Computed values

Q: What does optB88-vdW on rev-vdW-DF2 geometries give for an ordered monolayer of the phosphonic acid C6H7O3P (R-PO(OH)2 → RPO3H* + H*, R = phenyl, H* on a surface anion) on bare tetragonal SrTiO3(001), TiO2-ended (coverage 4.95 molecules nm⁻², 3 per surface cell) (remark: this kind of calculation missed its lab check; such changes were mostly too negative; not every molecule is bonded to the surface; protons moved, so the layer isn't quite the equation's product)?
A: The coating-induced work function change Δφ from the vacuum level shift under flat-band conditions is -1.11 eV.

Task: estimate the optB88-vdW on rev-vdW-DF2 geometries result for an ordered monolayer of C6H6O (R-OH → RO* + ½ H2, R = phenyl) on clean Al(111) (coverage 3.63 molecules nm⁻², 1 per surface cell) (remark: this kind of calculation missed its lab check; such changes were mostly too negative; noisy by about 0.05 eV; a thicker slab binds a little more weakly).
Answer: Φ$_{coated}$ − Φ$_{uncoated}$ 0.48 eV

Task: estimate the rev-vdW-DF2 result for an ordered monolayer of the alkyne C14H26 (R-C≡CH → RCC* + ½ H2, R = dodecyl) on bare Au(111) (5.49 molecules per nm², 2 per cell) (remark: this kind of calculation missed its lab check; such changes were mostly too negative; without the herringbone reconstruction).
Answer: Φ$_{coated}$ − Φ$_{uncoated}$ -2.26 eV

Task: estimate the rev-vdW-DF2 result for an ordered monolayer of the alcohol C18H38O (R-OH → RO* + H*, R = octadecyl, H* on a surface anion) on bare rutile SnO2(110) (4.66 molecules per nm², 2 per cell) (remark: this kind of calculation missed its lab check; sensitive to the slab's thickness; such changes were mostly too negative; protons moved, so the layer isn't quite the equation's product).
Answer: coating-induced work function change Δφ from the vacuum level shift under flat-band conditions -2.17 eV

Q: What does r2SCAN+rVV10 on rev-vdW-DF2 geometries give for an ordered monolayer of the phosphonic acid C12H27O3P (R-PO(OH)2 → RPO3H* + ½ H2, R = dodecyl) on clean Ti(0001) (coverage 3.37 molecules nm⁻², 1 per surface cell) (remark: this kind of calculation missed its lab check; r2SCAN+rVV10's magnetism here may be an artefact; such changes were mostly too negative; without spin, though the layer may be magnetic)?
A: The Φ$_{coated}$ − Φ$_{uncoated}$ is -2.12 eV.

Task: estimate the r2SCAN+rVV10 on rev-vdW-DF2 geometries result for an ordered monolayer of the silanetriol C7H10O3Si (O-H* + R-Si(OH)3 → O-Si(OH)2R* + H2O, R = benzyl) on SiO$_{2}$(0001) (α-quartz, 9.7 geminal SiOH/nm²) (coverage 3.25 molecules nm⁻², 2 per surface cell) (remark: this kind of calculation missed its lab check; such changes were mostly too negative; the silanes aren't cross-linked).
Answer: coating-induced work function change Δφ from the vacuum level shift under flat-band conditions -0.60 eV

Q: What does optB88-vdW on rev-vdW-DF2 geometries give for an ordered monolayer of the alcohol C10H5F17O (R-OH → RO* + ½ H2, R = 1H,1H,2H,2H-perfluorodecyl) on bare Ir(111) (3.14 molecules per nm², 2 per cell) (remark: this kind of calculation missed its lab check; such changes were mostly too negative; noisy by about 0.05 eV)?
A: The Φ$_{coated}$ − Φ$_{uncoated}$ is 0.05 eV.

Task: estimate the BEEF-vdW on rev-vdW-DF2 geometries result for an ordered monolayer of the thiol C12H23F3S (R-SH → RS* + ½ H2, R = 12,12,12-trifluorododecyl) on unfunctionalized NiAl(110) (coverage 3.46 molecules nm⁻², 2 per surface cell) (remark: this kind of calculation missed its lab check; such changes were mostly too negative).
Answer: Φ$_{coated}$ − Φ$_{uncoated}$ 0.44 eV

Task: estimate the r2SCAN+rVV10 on rev-vdW-DF2 geometries result for an ordered monolayer of the sulfonic acid C6H6O3S (R-SO3H → RSO3* + H*, R = phenyl, H* on a surface anion) on unfunctionalized AlN(10$\bar{1}$0) (coverage 4.32 molecules nm⁻², 2 per surface cell) (remark: this kind of calculation missed its lab check; such changes were mostly too negative).
Answer: coating-induced work function change Δφ from the vacuum level shift under flat-band conditions -1.40 eV

Q: What does BEEF-vdW on rev-vdW-DF2 geometries give for an ordered monolayer of the carboxylic acid C12H24O2 (R-COOH → RCOO* + H*, R = undecyl, H* on a surface anion) on bare wurtzite ZnO(10-10) (2.98 molecules per nm², 1 per cell) (remark: this kind of calculation missed its lab check; such changes were mostly too negative)?
A: The coating-induced work function change Δφ from the vacuum level shift under flat-band conditions is -0.61 eV.

Task: estimate the r2SCAN+rVV10 on rev-vdW-DF2 geometries result for an ordered monolayer of C6H6O (R-OH → RO* + ½ H2, R = phenyl) on clean Ta(110) (coverage 4.35 molecules nm⁻², 2 per surface cell) (remark: this kind of calculation missed its lab check; such changes were mostly too negative; a ring has leant over, and binds through its carbons).
Answer: Φ$_{coated}$ − Φ$_{uncoated}$ -2.07 eV

Q: What does rev-vdW-DF2 give for an ordered monolayer of the alkene C10H20 (C-H* + R-CH=CH2 → C-CH2CH2R*, R = octyl) on diamond(111), with one H on each top C atom (3.65 molecules per nm², 1 per cell) (remark: this kind of calculation missed its lab check; such changes were mostly too negative)?
A: The coating-induced work function change Δφ from the vacuum level shift under flat-band conditions is -0.40 eV.